trigonal Y3PTe2 in #164 by PET-OMat-S (machine-learned potential) -> heat of formation -1.50 eV/atom
cubic BaSrGe in #216 by GGA-PBEsol (remark: doubtful: the gap is so narrow that the bands may be crossed or inverted) -> calculated bandgap energy 0.07 eV
cubic KAg3ZrSe4 in #215, +0.8% uniaxial strain along [110] by GGA-PBEsol -> calculated bandgap energy 1.10 eV
cubic MgZrNi2 in #225, +0.75% shear strain between [001] and [110] by r²SCAN -> ⟨d_NN⟩ 2.678 angstrom, smallest first-neighbour distance of nickel 2.678 angstrom, maximum first-shell bond length around nickel 2.699 angstrom
orthorhombic Sc2CuAl in #38 by PET-OMAD-S (machine-learned potential) -> bulk elastic modulus 78 GPa
orthorhombic SrCa2O3 in #71 by SevenNet-0 (machine-learned potential) -> wavenumber of the lowest-lying optical phonon at the Brillouin zone centre (negative if imaginary) -167.2 cm⁻¹
rhombohedral Zn2ScAl3O8 in #166, on the lattice of Zn2ScGa3O8 by r²SCAN -> wavenumber of the lowest-lying optical phonon at the Brillouin zone centre (negative if imaginary) 155.7 cm⁻¹
rhombohedral SrIrGe2 in #166 by BEEF-vdW -> heat of formation -0.50 eV/atom
orthorhombic RuSbAs in #31 by PET-OMat-S (machine-learned potential) -> cell volume per atom 19.5 Å3/atom
monoclinic Zn5Ag3Al4 in #8 by GGA-PBEsol -> DOS near E_F (about ±0.4 eV) 0.257 states/eV per atom, maximum zone-centre vibrational frequency of the computational cell 280.9 cm⁻¹
Si7Ge9 in P3m1, +1.6% uniaxial strain along [0001] by HISS -> calculated minimum direct band gap 1.424 eV, E(ε) − E(0) 3.489 meV per atom, σ (uniaxial, tension positive) 3.265 GPa
trigonal ScAl7N8 in #156 by GGA-PBEsol -> wavenumber of the lowest-lying optical phonon at the Brillouin zone centre (negative if imaginary) 67.19 cm⁻¹, isotropic average of the lattice thermal conductivity tensor at 300 K 103.6 W/m·K, phonon thermal conductivity κ_ph in the plane normal to c at 300 K 136.1 W/m·K, phonon thermal conductivity along the c-axis at 300 K 38.47 W/m·K, isotropic average of the lattice thermal conductivity tensor at 300 K in the absence of isotopic disorder 103.7 W/m·K
monoclinic ZrWSn2S8 in #12 by r²SCAN -> heat of formation -0.79 eV/atom
rhombohedral Ti2IrAl3 in #166 by SevenNet-0 (machine-learned potential) -> G_H 46.06 GPa, VRH Young's modulus 124.4 GPa, stiffness matrix element C11 195.2 GPa, stiffness matrix element C12 105.2 GPa, stiffness matrix element C13 104.6 GPa, stiffness matrix element C33 227.2 GPa
rhombohedral MgZn3S4 in #160 by r²SCAN+D3(BJ) -> cell volume per atom 20.0 Å3/atom
tetragonal CrFe2Ni in #123, at 2.5 GPa by r²SCAN (remark: doubtful) -> wavenumber of the lowest-lying optical phonon at the Brillouin zone centre (negative if imaginary) 195.8 cm⁻¹
tetragonal Sc2As in #129 by MACE-MPA-0 (machine-learned potential) -> wavenumber of the lowest-lying optical phonon at the Brillouin zone centre (negative if imaginary) 98.58 cm⁻¹
monoclinic Li4Ba2Ca2Sb3As in #8 by GGA-PBEsol (remark: doubtful: it relaxed to a cell whose proportions differ from the given one's by over 8%) -> conduction-band effective mass 0.39 mₑ
monoclinic InSbTe2Se in #11 by PET-OMat-S+D3(BJ) (machine-learned potential) -> heat of formation -0.12 eV/atom
orthorhombic CsKNa2C4 in #25 by rMS-RPBEl -> heat of formation 0.16 eV/atom
monoclinic CdSnS2 in #12, on the lattice of PbSnS2 by HSE -> calculated bandgap energy 0.78 eV
orthorhombic BAlAs2 in #25, +3% biaxial strain in the (001) plane, other dimensions held by HSE -> calculated minimum direct band gap 0.923 eV, E(ε) − E(0) 21.91 meV per atom, average of the two in-plane principal stresses (tension taken as positive) 6.149 GPa
orthorhombic InGa4Sb3P2 in #44 by GGA-PBEsol -> calculated bandgap energy 0.00 eV
Mg3Ca in P63/mmc, on the lattice of Mg3Y by HSE -> calculated bandgap energy 0.00 eV